Simulation summary

A surface Mo atom (bonded to 10 Mo, and to C and Hf of the adsorbate; level with the adsorbate-free surface's top heavy atom; one of 2 alike) beside intact adsorbed HfCp2Me2 on pristine molybdenum (110) substrate (areal coverage of 0.89 per square nanometer) was studied in r²SCAN ΔSCF on r²SCAN+rVV10 geometries (remark: its lab check passed, but had no case like this; partly dissociated, with a bond stretched by over 18%; at best metastable, as a reacted form is lower), where its BE(Mo 3d5/2) relative to the Fermi edge with single-line experimental calibration equals 227.58 eV, its ΔEB(Mo 3d5/2) relative to the substrate line equals -0.31 eV, its initial-state contribution to the substrate-referenced molybdenum 3d5/2 binding-energy shift equals -0.30 eV and its final-state contribution to the Mo 3d5/2 core-level shift relative to the substrate peak equals -0.01 eV.